First-principles data

We ran MS2 on an orthorhombic MnP(001) slab (5.8 Å thick) (remark: doubtful: it includes the strain energy of another functional's geometry) and found that its surface energy is 1.97 J/m².

We ran PBE on an ordered Mg0.5Zn0.5O(010) slab in C2/m (4.5 Å thick) (remark: doubtful: it includes the strain energy of another functional's geometry) and found that its surface energy is 1.86 J/m².

When a Ru(0001) slab (8.6 Å thick) is calculated with PBE, the surface energy is 2.70 J/m².

We ran PET-OMat-S (machine-learned potential) on a CaAg(100) slab in Cmcm (8.2 Å thick) and found that its surface energy is 0.58 J/m².

When the (100) surface of InGaAlSb3 in Imm2 (6.7 Å film) is calculated with r²SCAN+SOC (remark: doubtful: it includes the strain energy of another functional's geometry), the surface energy is 0.56 J/m².

When a thortveitite-type Zn2V2O7(110) slab (15.1 Å thick) is calculated with PET-MAD-S 1.6 (machine-learned potential), the surface energy is 0.49 J/m².

When the (110) surface of C49 TiSi2 in Cmcm (10.3 Å film) is calculated with PBE, the surface energy is 1.83 J/m².

When a (001)-oriented surface of carobbiite (KF) (10.6 Å thick) is calculated with r2SCAN (remark: doubtful: it includes the strain energy of another functional's geometry), the surface energy is 0.22 J/m².

We ran r2SCAN on a wurtzite InSb(11-20) slab (6.9 Å thick) and found that its surface energy is 0.41 J/m².

We ran PBEsol on a fluorite-type CoSi2(111) slab in Fm-3m (15.3 Å thick) and found that its surface energy is 1.70 J/m².

We ran LDA on a ZrO2(100) slab in P4_2/nmc (5.3 Å thick) and found that its surface energy is 2.00 J/m². Experimentally, ZrO2 (tetragonal, P42/nmc) has a mean surface energy of 0.9 J/m² (powder, nanostructure, surface enthalpy, nanocrystalline, area from XRD crystallite size, oxide melt solution calorimetry).

We ran PET-OMat-S (machine-learned potential) on an Ag(111) slab (12.0 Å thick) and found that its surface energy is 0.69 J/m². Measurements on Ag (Fm-3m) find a mean surface energy of 1.14 J/m².